r²SCAN gives an O atom (bonded to 2 In and 1 Ga; 3.24 Å from the defect) at interstitial H (charge -1; as a hydroxyl; nearest metals Zn at 2.6 Å, In at 2.7 Å, Ga at 2.7 Å, Zn at 2.8 Å and Ga at 2.9 Å) in underdense amorphous InGaZnO4 of density 4.75 g/cm³ (remark: such values missed their lab check; a learned potential made the glass; metals trap two of the electrons, and in HSE06 such forms are almost never as stable as charge +1; includes a lasting rearrangement of the glass) an oxygen-17 quadrupolar coupling C_Q of 4.58 MHz and an EFG asymmetry parameter η of 0.62.